DFT results

r2SCAN+rVV10 gives Zr adatom on a free-standing 1H-WS2 monolayer with a V_S2 column vacancy (top and bottom S of the same column missing) (remark: this method missed its lab check) a −ΔE_ads at the most stable site, relative to the free atom of 5.76 eV, a ΔETS for atom permeation, referenced to the gas-phase atom of -0.81 eV, a relative energy of the deepest site (zero: Zr atom in its bulk) of 0.20 eV, a transition-state energy of through-layer migration, bulk zirconium as reference of 5.15 eV, a ΔE_min (ref. adatom on pristine sheet) of -3.54 eV and a saddle-point energy for permeation through the sheet, relative to an adatom on the pristine sheet of 1.42 eV. r2SCAN+rVV10 gives a lone magnesium (Mg) atom on free-standing monolayer h-BN with a six-atom vacancy cluster forming one ring (remark: this method missed its lab check) a −ΔE_ads at the most stable site, relative to the free atom of 4.05 eV, a relative energy of the deepest site (zero: Mg atom in its bulk) of -2.23 eV and a ΔE_min (ref. adatom on pristine sheet) of -3.90 eV. r2SCAN+rVV10 predicts that single Cr atom on free-standing monolayer 1H-WS2 with a single W vacancy (remark: this method missed its lab check) has a −ΔE_ads at the most stable site, relative to the free atom of 9.72 eV, a relative energy of the deepest site (zero: Cr atom in its bulk) of -5.97 eV and a ΔE_min (ref. adatom on pristine sheet) of -8.68 eV. rev-vdW-DF2 on r2SCAN+rVV10 geometries predicts that single-atom Ir on a suspended graphene sheet with a 4N-substituted divacancy rim (remark: the same calculation in r2SCAN+rVV10 missed its lab check) has a −ΔE_ads at the most stable site, relative to the free atom of 8.70 eV and a ΔE_min (ref. adatom on pristine sheet) of -7.19 eV. r2SCAN+rVV10 gives single Al atom on suspended pristine single-layer 1H-MoS2, 6% biaxial tension applied (remark: this method missed its lab check) a −ΔE_ads at the most stable site, relative to the free atom of 2.47 eV, a ΔETS for atom permeation, referenced to the gas-phase atom of -1.15 eV, a relative energy of the deepest site (zero: Al atom in its bulk) of 1.27 eV and a transition-state energy of through-layer migration, bulk aluminum as reference of 2.58 eV. rev-vdW-DF2 on r2SCAN+rVV10 geometries gives Rh adatom on a free-standing 1H-MoTe2 monolayer with a V_Te2 column vacancy (top and bottom Te of the same column missing) (remark: the same calculation in r2SCAN+rVV10 missed its lab check) a −ΔE_ads at the most stable site, relative to the free atom of 5.29 eV, a ΔETS for atom permeation, referenced to the gas-phase atom of -4.75 eV, a ΔE_min (ref. adatom on pristine sheet) of -1.91 eV and a saddle-point energy for permeation through the sheet, relative to an adatom on the pristine sheet of -1.38 eV. RPBE on r2SCAN+rVV10 geometries gives single Zn atom on freestanding 1T-SnS2 monolayer with one S vacancy in the top S layer (remark: the same calculation in r2SCAN+rVV10 missed its lab check; a lower state that displaces an atom of the sheet isn't counted) a −ΔE_ads at the most stable site, relative to the free atom of 1.22 eV and a ΔE_min (ref. adatom on pristine sheet) of -0.87 eV. r2SCAN+rVV10 predicts that single Rh atom on suspended monolayer h-BN with a B monovacancy, 4% biaxial tension applied (remark: this method missed its lab check) has a −ΔE_ads at the most stable site, relative to the free atom of 8.51 eV, a ΔETS for atom permeation, referenced to the gas-phase atom of -6.99 eV, a relative energy of the deepest site (zero: Rh atom in its bulk) of -2.72 eV, a transition-state energy of through-layer migration, bulk rhodium as reference of -1.21 eV, a ΔE_min (ref. adatom on pristine sheet) of -7.20 eV and a saddle-point energy for permeation through the sheet, relative to an adatom on the pristine sheet of -5.68 eV. rev-vdW-DF2 on r2SCAN+rVV10 geometries gives one Cu atom on suspended single-layer 1H-MoSe2 with two adjacent Se2 double vacancies, each an empty column (remark: the same calculation in r2SCAN+rVV10 missed its lab check) a −ΔE_ads at the most stable site, relative to the free atom of 3.02 eV, a ΔETS for atom permeation, referenced to the gas-phase atom of -1.92 eV, a ΔE_min (ref. adatom on pristine sheet) of -1.80 eV and a saddle-point energy for permeation through the sheet, relative to an adatom on the pristine sheet of -0.70 eV. HSE06+rVV10 on r2SCAN+rVV10 geometries predicts that one Fe atom on free-standing graphene with a trivacancy (remark: the same calculation in r2SCAN+rVV10 missed its lab check) has a −ΔE_ads at the most stable site, relative to the free atom of 5.78 eV and a ΔE_min (ref. adatom on pristine sheet) of -5.64 eV. rev-vdW-DF2 on r2SCAN+rVV10 geometries predicts that one Hf atom on free-standing graphene with a divacancy whose 4 rim atoms are replaced by N (remark: the same calculation in r2SCAN+rVV10 missed its lab check) has a −ΔE_ads at the most stable site, relative to the free atom of 9.05 eV, a ΔETS for atom permeation, referenced to the gas-phase atom of -7.68 eV, a ΔE_min (ref. adatom on pristine sheet) of -7.43 eV and a saddle-point energy for permeation through the sheet, relative to an adatom on the pristine sheet of -6.07 eV. HSE06+rVV10 on r2SCAN+rVV10 geometries predicts that single tantalum adatom on suspended monolayer SnS2 (1T polytype) without defects (remark: the same calculation in r2SCAN+rVV10 missed its lab check; may not be converged; a lower state that displaces an atom of the sheet isn't counted) has a −ΔE_ads at the most stable site, relative to the free atom of 8.75 eV. RPBE on rev-vdW-DF2 geometries gives one Zr atom on free-standing pristine monolayer 1H-TaS2 (remark: the same calculation in r2SCAN+rVV10 missed its lab check) a −ΔE_ads at the most stable site, relative to the free atom of 6.55 eV and a ΔETS for atom permeation, referenced to the gas-phase atom of -2.61 eV. RPBE on r2SCAN+rVV10 geometries predicts that one Fe atom on an ideal, vacancy-free InSe ML membrane (freestanding) (remark: the same calculation in r2SCAN+rVV10 missed its lab check) has a −ΔE_ads at the most stable site, relative to the free atom of 2.17 eV. r2SCAN+rVV10 gives single silver adatom on suspended monolayer PtS2 (1T polytype) without defects (remark: this method missed its lab check) a −ΔE_ads at the most stable site, relative to the free atom of 1.39 eV and a relative energy of the deepest site (zero: Ag atom in its bulk) of 1.78 eV. HSE06+rVV10 on r2SCAN+rVV10 geometries predicts that single Cu atom on freestanding GaSe monolayer with one Se vacancy in the top Se layer (remark: the same calculation in r2SCAN+rVV10 missed its lab check) has a −ΔE_ads at the most stable site, relative to the free atom of 2.80 eV, a ΔETS for atom permeation, referenced to the gas-phase atom of -1.37 eV, a ΔE_min (ref. adatom on pristine sheet) of -2.00 eV and a saddle-point energy for permeation through the sheet, relative to an adatom on the pristine sheet of -0.57 eV.